Computed values

the potassium palladium sulfide K2PdS2 (Pbam) was studied in HISS, where its theoretical energy gap equals 2.78 eV.
Within LDA, a (001)-oriented surface of PdGeBi (C2/m) (15.0 Å thin film) is found to have an average DOS within approximately ±0.2 eV of the Fermi level of 0.430 states/eV per atom.
A (100)-oriented surface of strontium iridium silicide SrIr2Si2 (P4/nmm) (8.3 Å thin film) was studied in PBEsol, where its workfunction equals 3.82 eV.
Zr3Nb4N7 (Cm) was studied in r2SCAN, where its average DOS within approximately ±0.4 eV of the Fermi level equals 0.281 states/eV per atom.
the mercury sulfide HgS (Cmc21) was studied in Stillinger-Weber (force field), where its bulk modulus K equals 69 GPa. As measured, HgS (phase not stated) has a bulk modulus of 68.6 GPa.
ScYSe2O6F2 (Pm) was studied in SevenNet-0 (machine-learned potential), where its polycrystalline transverse sound velocity equals 2.484 km/s and its θD from the mean sound velocity equals 329.7 K.
A (11-20)-oriented surface of intermetallic CoPt2Ni4 (R3m) (5.2 Å thin film) was studied in PBEsol, where its surface energy γ equals 2.38 J/m².
Within PBEsol+DMFT, a neutral vacant Rh site (Va_{Rh}) (11-fold site) in Rh6SrGeAs3 (P-6m2) (simulation box of 33 atoms) is found to have a highest long-lived on-site d-electron moment in the paramagnetic (PM) phase of 0.075 μB and a maximum short-time (τ = 0) d-shell moment of 1.213 μB.
Within PBEsol, Nb-site Ta (Ta_{Nb}) in niobium copper silicide Nb2Cu3Si (P63/mmc) (1/12 substitution) is found to have an average DOS within approximately ±0.4 eV of the Fermi level of 0.969 states/eV per atom.
intermetallic BaCaZn (P4/mmm) was studied in LDA, where its ΔHf equals -0.03 eV per atom.
the barium manganese arsenide BaMn3As3 (P63/m) was studied in r2SCAN (remark: doubtful: it relaxed to a cell whose proportions differ from the given one's by over 8%), where its C13 equals 15.83 GPa, its C33 equals 115.2 GPa, its C44 equals 18.48 GPa, its maximum site-projected spin moment equals 3.910 μB, its polycrystalline Poisson's ratio ν (Hill average) equals 0.293 and its isotropic aggregate VP equals 3.565 km/s.
Within EAM (force field), intermetallic Co3Cu2Al2 (R3m) (remark: without LO-TO splitting) is found to have a highest optical phonon frequency at Γ of 298 cm⁻¹.